At the DFT (r2SCAN) level, monoclinic Ca₂YHfAs₄ [#10] shows an absorptive part of the interband relative permittivity at 0.5 eV of 11, an absorptive part of the interband relative permittivity at 0.75 eV of 18, an absorptive part of the interband relative permittivity at 1 eV of 9.0, an absorptive part of the interband relative permittivity at 1.25 eV of 10, an absorptive part of the interband relative permittivity at 1.5 eV of 12 and an absorptive part of the interband relative permittivity at 2 eV of 9.5. At the r2SCAN+U level, monoclinic CsCoHP₃O₁₀ [#5] shows a magnetization M of 0.0 Bohr magnetons per atom.